Calculated properties

Task: estimate the rev-vdW-DF2 result for the (112̄0) facet of trigonal SnHgS₂ (tin mercury sulfide) (No. 164) (9.1 Å film).
Answer: theoretical band gap 0.45 eV